First-principles data

r²SCAN gives rhombohedral LaSb5O12 (#166) (calculated at 600 K) a frequency below which heat is carried in 100 nm grains (50%) of 63 cm-1 and a frequency below which heat is carried in 100 nm grains (90%) of 386 cm-1.